First-principles data

We ran hybrid DFT (HSE06) on Cs2Sn5Si3B16N16F24 (P1) and found that its computed least direct gap is 5.29 eV, its computed band gap with spin-orbit coupling is 5.21 eV, its density is 2.89 g/cm³ and its energy above competing phases is 34 meV/atom.

As measured, B2O3 (Cmc21) has a density of 3.11 g/cm³ (B2O3-II). When β-B2O3 (Cmc21) is calculated with hybrid DFT (HSE06), the computed least direct gap is 10.89 eV and the density is 3.11 g/cm³.